Computed values

the second transition state in the aqueous oxidation of the Ga-P bond of Ga(OH)2(H2O)-PH2 (a cluster model of GaP) by H2O2, 2 further explicit waters, etchant at 1 mol/L, multistep oxidation; at this point: 2 H transfers; B3LYP-D4/C-PCM; length of the Ga–P bond to the leaving group: 2.369 angstrom; imaginary-mode frequency νi (magnitude): 1160 1/cm